compound & system & method & remark & Zr 3d5/2 core-level shift with respect to the substrate line [eV] \\
\hline
pristine monoclinic ZrO2(-111) & surface Zr atom (bonded to 6 O, and to I of the adsorbate; 1.2 Å below the adsorbate-free surface's top heavy atom; one of 2 alike) beside intact adsorbed SiH2I2, at a coverage of 0.75/nm² & HSE06 ΔSCF on r²SCAN+rVV10 geometries & its lab check passed, but had no case like this; partly dissociated, with a bond stretched by over 18%; at best metastable, as a reacted form is lower; less sure for a transition metal in a compound & 0.10 \\